Computed values

[HSE06+D3(BJ)] GeTiSe3 [R-3, rhombohedral], at p = 1.5 GPa (remark: doubtful: a missing or small moment may come from starting with too little spin, or none): highest spin magnetic moment among all atomic sites = 0.002 Bohr magnetons
[HISS] Pt2RuAl4 [R3m, rhombohedral], in the unit cell of Ni2RuAl4 (remark: doubtful: the average over energy may be far from the value at the Fermi level itself, and can even change the other way): DOS within ~0.2 eV of EF = 0.349 states/eV per atom
[r2SCAN meta-GGA] Ti3Ag3Pt2 [R-3m, rhombohedral]: DOS within ~0.2 eV of EF = 1.027 states/eV per atom
[GGA-PBEsol] Ti3PdPt2Si3 [P3m1, trigonal]: average volume per atom = 16.9 Å3/atom
[GGA-PBEsol] Cs2MgSnS4 [I-42m, tetragonal]: E_form = -1.05 eV per atom
[optB88-vdW] ZrCoNi [Cmcm]: DOS within ~0.2 eV of EF = 0.877 states/eV per atom
[MACE-MPA-0 (machine-learned potential)] W2Ir6SiGe3 [I4mm, tetragonal]: average volume per atom = 14.5 Å3/atom
[r2SCAN meta-GGA] FeRh4In5 [P4/mmm, tetragonal]: E_form = -0.35 eV per atom
[HSE06 hybrid DFT] PbZn3Se3Te [Imm2], on the lattice of CdZn3Se3Te: calculated minimum direct band gap = 1.587 eV
[PET-OMat-S (machine-learned potential)] Ir3CuAl4 [Pmmm, orthorhombic] (remark: without LO-TO splitting): highest-frequency Γ mode without LO–TO splitting = 361 cm^-1
[DFT-LDA] C26H8Br2F14N2O4 [P-1, triclinic]: average electron effective mass = 1.99 m₀
[LDA (VWN)] rubidium fluoride [Fm-3m, cubic], in the unit cell of CsF: average electron effective mass = 0.49 m₀